Na2HfTeO6 [P21/c]; r2SCAN meta-GGA; electron self-trapping energy 0.72 eV; depth of the self-trapped electron's level 2.12 eV; self-trapping energy of an electron on a metal or metalloid 0.72 eV
tetragonal Zr5O6S4 [#139]; r2SCAN meta-GGA (remark: no self-trapped carrier was found); electron self-trapping energy 0.00 eV
fergusonite LaNbO4 [C2/c]; r2SCAN meta-GGA; electron self-trapping energy 0.69 eV; depth of the self-trapped electron's level 1.67 eV; depth of the level of an electron self-trapped on Nb 1.67 eV
zircon-type scandium vanadate [#141]; r2SCAN meta-GGA; electron self-trapping energy 0.17 eV; depth of the self-trapped electron's level 1.05 eV